formula & symmetry & system & functional & remark & result \\
\hline
pristine Mo(100) after an uptake of 7.6 S atoms nm⁻² & - & recoil ejection of MoS from the surface, recoil of 10.25 eV along the outward normal given to the entire MoS group with the ligands it shares with neighbours, 9 Mo–Mo, 3 Mo–S and 4 S–Mo surface bonds, Mo 1.25 Å beneath the top atom, cell area 0.79 nm², 0 K, one trajectory & r²SCAN molecular dynamics & - & increase in potential energy at t = 14.51 fs 1.37 eV; increase in potential energy at t = 29.52 fs 3.34 eV; increase in potential energy at t = 45.95 fs 4.53 eV; increase in potential energy at t = 64.47 fs 5.80 eV; increase in potential energy at t = 86.5 fs 6.57 eV; increase in potential energy at t = 111.7 fs 7.19 eV \\
bare Cu(111) & - & surface Cu atom (bonded to 9 Cu, and to Cl of the adsorbate; 0.1 Å above the adsorbate-free surface's top heavy atom; one of 3 alike) beside intact adsorbed Al2Cl6, coverage 1.14 per nm² & RPBE ΔSCF on r²SCAN+rVV10 geometries & its lab check passed, but had no case like this; partly dissociated, with a bond stretched by over 18%; at best metastable, as a reacted form is lower & Cu 2p3/2 core-level binding energy relative to EF (calibrated against one experimental peak) 932.59 eV; Cu 2p3/2 CLS relative to the substrate component -0.22 eV \\
a 3-atom Sn cluster on bare ZrN(100) & - & lowest heaped or upright form & r²SCAN+rVV10 & - & minimum Sn-Sn interatomic distance in the cluster 2.79 angstrom; nearest-neighbour distance to surface N 2.31 angstrom; qB(cluster) -0.84 e; net spin magnetisation of the cluster by Hirshfeld partitioning 0.0 Bohr magnetons; cluster/support interaction energy with the isolated cluster kept at its adsorbed geometry (positive for attraction) 5.64 eV \\
hydroxyl-covered monoclinic HfO2(-111) with OH densities of 2.3 nm⁻² (terminal) and 2.3 nm⁻² (bridging) & - & C atom (in C6H14O3V; bonded to H, O and 2 C; one of 2 alike) of the adsorbed product of the step O-H* + VO(OiPr)3 → O-VO(OiPr)2* + iPrOH, adsorbate coverage of 0.76 per nm² & HSE06 ΔSCF on r²SCAN+rVV10 geometries & not checked against measurements; the product may have lower forms & core-level C 1s binding-energy shift (relative to C bonded to H, O and 2 C in gaseous VO(OiPr)3) -0.73 eV \\
wurtzite AlN & P63mc & Mg on Al's site next to interstitial H, charge -1, spin 1/2, about Cs symmetry, nucleus: N with 4 Al at 1.87 to 1.92 Å and 1 H at 2.14 Å, 2.14 Å from the atom with the most spin & r²SCAN on HSE06 geometries & this charge is never the stable one & ¹⁴N quadrupole coupling constant e²qQ/h -0.13 MHz; site spin magnetisation (Voronoi-cell integration) 0.051 electrons \\
the aqueous reaction HF + SnF3(OSi(OH)3) → Si(OH)4 + SnF4 & - & undissociated molecules at 1 mol/L in pure water, no explicit solvent & r²SCAN-D4/SMD//B3LYP-D4 & checked against only a few measurements; the continuum hydrates HF too weakly & Gibbs free energy change for the reaction at 25 °C -16.4 kJ/mol \\
insertion TiBr4(g) + GeH2(g) → Ti(GeH2Br)Br3(g) & - & - & ωB97M-V//ωB97X-D3(BJ) & this method missed its lab check on activation energies & enthalpy of activation at 298 K (singlet pathway, from separated reactants) -25.0 kJ/mol \\
step CH3CH2OH* → CH3CHOH* + H* on TMM-precovered Ru(0001) (2.9 TMM/nm²) & - & 1.02 nm² cell, tmm: trimethylenemethane & RPBE//rev-vdW-DF2 & not checked against measurements & ΔE_rxn (species adsorbed separately) 1.90 eV \\
LiF(100) facet & - & ligand transfer F* + SiFCl3 → Cl* + SiF2Cl2, which hands Cl to a top Li atom (originally bonded to 5 F), cell area 1.18 nm² & transition-state theory on ωB97M-V//r²SCAN+rVV10 & r2SCAN+rVV10 missed its lab check on barriers; a lower path may exist; the saddle may be that of another motion & log10 of the reaction rate per free site (s⁻¹) from the gas at 1 Torr and 150 °C -5.8; log10 of the reaction rate per free site (s⁻¹) from the gas at 1 Torr and 250 °C -4.6; log10 of the reaction rate per free site (s⁻¹) from the gas at 1 Torr and 350 °C -3.7; log10 of the kinetic constant in s⁻¹ for the adsorbed molecule passing over the barrier at 150 °C 1.5; log10 of the kinetic constant in s⁻¹ for the adsorbed molecule passing over the barrier at 250 °C 3.4; log10 of the kinetic constant in s⁻¹ for the adsorbed molecule passing over the barrier at 350 °C 4.8 \\
interstitial O in amorphous In-Zn oxide (In:Zn = 5:1) & - & - & DD-PBE0 & a learned potential made the glass; not checked against measurements, and a related check on crystals missed & σ[ε(0/-2)], site-to-site 0.14 eV \\
InF3(01-12) & - & ligand transfer F* + HBr → Br* + HF, which hands Br to a top In atom (originally bonded to 6 F), 1.17 nm² cell & rev-vdW-DF2//r²SCAN+rVV10 & not checked against measurements & most strongly bound state energy found, relative to the isolated reactants -1.58 eV; energy change from the most tightly bound state found to the separated products 1.05 eV \\
Ge(111), with one H on each top Ge atom, after replacing 2.4 H per nm² by Br & - & reaction H(surface) + 1/2 Br2(g) → Br(surface) + 1/2 H2(g), 1.25 nm² cell & HSE06//r²SCAN+rVV10 & r2SCAN+rVV10 missed its lab check on metals & ΔEr averaged over coverage from 0 to this value -1.24 eV \\